Computed values

BaAuAl (P213, no. 198) by r2SCAN meta-GGA (remark: metallic, and in good metals electrons carry most of the heat) => bulk over shear modulus 2.58, longitudinal sound speed 3.32 km/s, transverse sound speed 1.68 km/s, mean sound speed 1.88 km/s, Debye temperature 183 K, minimum lattice thermal conductivity 0.40 W/(m K)